According to rev-vdW-DF2, the band of the antisymmetric deformation of CH3 bonded to O (2 modes per cell) at the reacting site after the step O-H* + Hf(MeCp)2Me(OMe) → O-Hf(MeCp)Me(OMe)* + MeCpH on alpha-cristobalite SiO2 (101) surface carrying 4.9 × 10¹⁴ single silanols/cm² (A_cell = 1.6 nm²) (remark: not checked against measurements; the product may have lower forms) has an infrared intensity (per cell, field normal to the surface) of 1.0 km/mol.